{"compound": "MoI2", "space_group": "Cmce", "method": "SCAN", "m_spin(Mo) [μ_B]": 0.00}